Simulation summary

* Tm2Mo2C3 (space group C2/m), (31-1) surface: PET-MAD, on structures that it relaxed and DFT didn't (remark: on (31−1), with the saddle 1.69 eV below the gas) E$_a$(CO(g) dissociative adsorption, MLIP//MLIP) 0.00 eV